With r²SCAN+rVV10//rev-vdW-DF2, we obtain for CH2CHCH2-precovered Rh(211) (2.8 CH2CHCH2 per nm²) with adsorbed O2 (A = 1.07 nm²) (remark: the same calculation in rev-vdW-DF2 missed its lab check on clean surfaces; the slab's lower magnetic state isn't used) a surface binding energy of the adsorbate, Eb (negative if bound) of -1.86 eV. Calculations on MoO2F2 on Mo(110) with 23.2 preadsorbed B atoms per nm² (A = 1.12 nm²) with rev-vdW-DF2 (remark: this method missed its lab check on clean surfaces) yield a surface binding energy of the adsorbate, Eb (negative if bound) of -1.82 eV. With r²SCAN+rVV10, we obtain for RuCp2 adsorbed on α-cristobalite SiO2(101) with 4.9 NH2 per nm² (coverage 0.61 × 10¹⁴ cm⁻², molecular state) (remark: not checked against measurements; the surface is metastable, as it has a lower form) an adsorption energy, negative when adsorption is favourable of -0.78 eV. With r²SCAN+rVV10//rev-vdW-DF2, we obtain for IrF6 on the Si-terminated IrSi(011) surface (axes b < a < c) with a precoverage of 7.6 I per nm² (A = 1.57 nm²) (remark: the same calculation in rev-vdW-DF2 missed its lab check on clean surfaces; the layer rearranges into a higher form than its reference, and a lower one may exist) a surface binding energy of the adsorbate, Eb (negative if bound) of -2.86 eV. With optB88-vdW//rev-vdW-DF2, we obtain for atomic Cl adsorbed on Al/Ni-terminated NiAl(110) precovered with 3.2 CH3CH(CH2)CH3 per nm² (A = 0.94 nm²) (remark: the same calculation in rev-vdW-DF2 missed its lab check on clean surfaces) a surface binding energy of the adsorbate, Eb (negative if bound) of -3.53 eV and a shift in adsorption energy vs. the clean surface (positive if weaker) of -0.24 eV. Calculations on acetic acid adsorbed on hydroxylated monoclinic ZrO2(-111), with 2.3 terminal OH, 2.3 bridging OH and 2.3 H2O per nm² (coverage 0.75 × 10¹⁴ cm⁻², molecular state) with r²SCAN+rVV10 (remark: not checked against measurements; at best metastable, as a reacted form is lower in r2SCAN+rVV10) yield an adsorption energy, negative when adsorption is favourable of -1.46 eV. Calculations on CO adsorbed on the bare a-Al2O3 surface (a = amorphous) (coverage 0.90 × 10¹⁴ cm⁻², molecular state) with ωB97M-V//r²SCAN+rVV10 (remark: not checked against measurements; one small patch, and a learned potential made the glass) yield an adsorption energy, negative when adsorption is favourable of -0.48 eV. With r²SCAN+rVV10, we obtain for Hf(NMe2)4 adsorbed on bare rutile GeO2(110) (coverage 0.93 × 10¹⁴ cm⁻², molecular state) (remark: not checked against measurements; depends on the slab's thickness; at best metastable, as a reacted form is lower in r2SCAN+rVV10) an adsorption energy, negative when adsorption is favourable of -2.50 eV. With RPBE//rev-vdW-DF2, we obtain for SiH3CH3 adsorbed on Si-terminated C54-TiSi2(111) precovered with 4.4 CH3CH(CH3)O per nm² (1.36 nm² cell) (remark: the same calculation in rev-vdW-DF2 missed its lab check on clean surfaces; the surface itself rearranges; the layer rearranges into a lower form than its reference; an adsorbed state may be short-lived; the search may have missed a lower arrangement of the layer) a surface binding energy of the adsorbate, Eb (negative if bound) of 0.11 eV. With optB88-vdW//rev-vdW-DF2, we obtain for the Al(C2H5)3/RhAl(110) adsorption system (Al/Rh-terminated, 3.0 CH2CHCH2/nm² preadsorbed) (A = 1.01 nm²) (remark: the same calculation in rev-vdW-DF2 missed its lab check on clean surfaces; it may split as it lands) a surface binding energy of the adsorbate, Eb (negative if bound) of -1.20 eV and a shift in adsorption energy vs. the clean surface (positive if weaker) of 0.52 eV. With r²SCAN+rVV10, we obtain for clean GaN(10-10) with adsorbed B2H6 (coverage 1.01 × 10¹⁴ cm⁻², molecular state) (remark: not checked against measurements; at best metastable, as a reacted form is lower in r2SCAN+rVV10) an adsorption energy, negative when adsorption is favourable of -0.71 eV. Calculations on Si2Cl6 adsorbed on Ni-terminated δ-Ni2Si(100) (axes b < a < c) precovered with 13.4 Si per nm² (1.05 nm² cell) with optB88-vdW//rev-vdW-DF2 (remark: the same calculation in rev-vdW-DF2 missed its lab check on clean surfaces) yield a surface binding energy of the adsorbate, Eb (negative if bound) of -0.76 eV. Calculations on SiHCl3 adsorbed on Si-terminated PtSi(011) (axes b < a < c) precovered with 3.8 CH2CHCH2 per nm² (A = 1.58 nm²) with r²SCAN+rVV10//rev-vdW-DF2 (remark: the same calculation in rev-vdW-DF2 missed its lab check on clean surfaces) yield a surface binding energy of the adsorbate, Eb (negative if bound) of -0.47 eV and a shift in adsorption energy vs. the clean surface (positive if weaker) of -0.05 eV. Calculations on [CH3][N]1[SiH]2[N]([CH3])[C]12[CH3] adsorbed on Ni/Si-terminated NiSi(010) (axes b < a < c) with r²SCAN+rVV10//rev-vdW-DF2 (remark: the same calculation in rev-vdW-DF2 missed its lab check; a pose with a barely broken bond is lower; some starts fell apart, so it may be short-lived) yield a surface binding energy of the adsorbate, Eb (negative if bound) of -3.78 eV and a formation energy w.r.t. CH4(g) + NH3(g) + SiH4(g) + H2(g) of 2.43 eV. With HSE06-D3//r²SCAN+rVV10, we obtain for O2 on the fully Ge–Cl terminated Ge(111) surface (coverage 0.80 × 10¹⁴ cm⁻², molecular state) (remark: not checked against measurements) an adsorption energy, negative when adsorption is favourable of -0.07 eV. Calculations on Pt(MeCp)Me3 adsorbed on a free monolayer of WS2 (coverage 0.72 per nm², intact) with rev-vdW-DF2//r²SCAN+rVV10 (remark: not checked against measurements) yield an adsorption energy, negative when adsorption is favourable of -0.54 eV. Calculations on SiHMe3 adsorbed on hydroxylated rutile SnO2(110), with 4.7 terminal OH and 4.7 bridging OH per nm² (coverage 0.78 × 10¹⁴ cm⁻², molecular state) with rev-vdW-DF2//r²SCAN+rVV10 (remark: not checked against measurements; depends on the slab's thickness; at best metastable, as a reacted form is lower in r2SCAN+rVV10) yield an adsorption energy, negative when adsorption is favourable of -0.35 eV. With RPBE-D3//r²SCAN+rVV10, we obtain for NF3 on the Si0.5Ge0.5(100) surface bearing OH on Si and H on Ge of every dimer in the alternate-side configuration (coverage 0.82 × 10¹⁴ cm⁻², molecular state) (remark: not checked against measurements; one random arrangement of the alloy; at best metastable, as a reacted form is lower in r2SCAN+rVV10) an adsorption energy, negative when adsorption is favourable of -0.10 eV. With r²SCAN+rVV10//rev-vdW-DF2, we obtain for TaBr5 adsorbed on the Al-terminated (110) face of Al3Ta after preadsorption of 7.2 CH3 species per nm² (A = 1.4 nm²) (remark: the same calculation in rev-vdW-DF2 missed its lab check on clean surfaces; an adsorbed state may be short-lived; the layer has a lower arrangement that the search missed) a surface binding energy of the adsorbate, Eb (negative if bound) of -0.61 eV. With r²SCAN+rVV10//rev-vdW-DF2, we obtain for SiI3OCH3 adsorbate on the Si-terminated (021) surface of ZrSi2 (axis setting c < a < b) (remark: the same calculation in rev-vdW-DF2 missed its lab check) a surface binding energy of the adsorbate, Eb (negative if bound) of -0.81 eV and a formation energy with gas-phase CH4, H2O, SiH4, HI and H2 molecules as reference of -2.60 eV. Calculations on NH2/SrO-terminated tetragonal SrTiO3(001) (clean) (coverage 0.83 × 10¹⁴ cm⁻², molecular state) with r²SCAN+rVV10 (remark: not checked against measurements; the real surface's reconstruction is left out) yield an adsorption energy, negative when adsorption is favourable of -0.71 eV. With HSE06-D3//r²SCAN+rVV10, we obtain for Zr(NEtMe)4 adsorbed on fluorinated bixbyite Y2O3(111), with 3.1 bridging F per nm² (coverage 0.52 × 10¹⁴ cm⁻², molecular state) (remark: not checked against measurements) an adsorption energy, negative when adsorption is favourable of -2.70 eV. Calculations on BCl3 adsorbed on the bare a-HfO2 surface (a = amorphous) (coverage 0.84 × 10¹⁴ cm⁻², molecular state) with rev-vdW-DF2//r²SCAN+rVV10 (remark: not checked against measurements; one small patch, and a learned potential made the glass; at best metastable, as a reacted form is lower in r2SCAN+rVV10) yield an adsorption energy, negative when adsorption is favourable of -1.97 eV. With RPBE-D3//r²SCAN+rVV10, we obtain for ZnEt2 adsorbed on hydroxylated MgO(111), with 13.1 bridging OH per nm² (coverage 1.09 × 10¹⁴ cm⁻², molecular state) (remark: not checked against measurements) an adsorption energy, negative when adsorption is favourable of -0.81 eV. Calculations on clean GaAs(110) with adsorbed MoF6 (coverage 0.74 × 10¹⁴ cm⁻², molecular state) with ωB97M-V//r²SCAN+rVV10 (remark: the same calculation in r2SCAN+rVV10 missed its lab check) yield an adsorption energy, negative when adsorption is favourable of -0.77 eV. With RPBE//rev-vdW-DF2, we obtain for TiBr4 on Al-precovered (17.1 nm⁻²), Al-terminated Al3Ti(110) (A = 1.4 nm²) (remark: the same calculation in rev-vdW-DF2 missed its lab check on clean surfaces) a surface binding energy of the adsorbate, Eb (negative if bound) of 0.13 eV. Calculations on CH3OH on Hf/N-terminated HfN(100) with optB88-vdW//rev-vdW-DF2 (remark: the same calculation in rev-vdW-DF2 missed its lab check) yield a surface binding energy of the adsorbate, Eb (negative if bound) of -0.96 eV and a formation energy w.r.t. CH4(g) + H2O(g) + H2(g) of 0.19 eV. With ωB97M-V//r²SCAN+rVV10, we obtain for Hf(NEtMe)4 adsorbed on hydroxylated bixbyite In2O3(111), with 3.4 bridging OH per nm² (coverage 0.56 × 10¹⁴ cm⁻², molecular state) (remark: not checked against measurements; at best metastable, as a reacted form is lower in r2SCAN+rVV10; a bond of the surface opens) an adsorption energy, negative when adsorption is favourable of -1.99 eV. Calculations on Al(C2H5)3 adsorbed on Al/Co-terminated CoAl(110) precovered with 4.4 Cl per nm² (0.91 nm² cell) with optB88-vdW//rev-vdW-DF2 (remark: the same calculation in rev-vdW-DF2 missed its lab check on clean surfaces; the layer rearranges into a higher form than its reference, and a lower one may exist; an adsorbed state may be short-lived; it may split as it lands) yield a surface binding energy of the adsorbate, Eb (negative if bound) of -1.08 eV and a shift in adsorption energy vs. the clean surface (positive if weaker) of 0.60 eV. Calculations on a substrate-free MoS2 monolayer with sulfur vacancies on 1/16 of its top-face S sites and adsorbed W(CO)6 (coverage 0.72 × 10¹⁴ cm⁻², molecular state) with RPBE-D3//r²SCAN+rVV10 (remark: not checked against measurements; at best metastable, as a reacted form is lower in r2SCAN+rVV10) yield an adsorption energy, negative when adsorption is favourable of -0.52 eV. Calculations on Sc(Me-amd)3 adsorbed on Al/Sc-terminated Al3Sc(111) precovered with 3.4 C2H5 per nm² (2.03 nm² cell, Me-amd: N,N'-dimethylacetamidinate) with optB88-vdW//rev-vdW-DF2 (remark: the same calculation in rev-vdW-DF2 missed its lab check on clean surfaces) yield a surface binding energy of the adsorbate, Eb (negative if bound) of -1.85 eV and a shift in adsorption energy vs. the clean surface (positive if weaker) of 0.93 eV. Calculations on atomic I on I-precovered (4.9 nm⁻²) Al/Ir-terminated IrAl(110) (A = 1.02 nm²) with optB88-vdW//rev-vdW-DF2 (remark: the same calculation in rev-vdW-DF2 missed its lab check on clean surfaces) yield a surface binding energy of the adsorbate, Eb (negative if bound) of -2.37 eV and a shift in adsorption energy vs. the clean surface (positive if weaker) of 0.47 eV.